Simulation summary

Cd$_3$Ga$_2$GeO$_8$ in Cm, monoclinic, neutral gallium-on-cadmium antisite defect (site 1 of 3), 28-atom supercell, referenced to the pure elements / BEEF-vdW / defect formation energy: -2.06 eV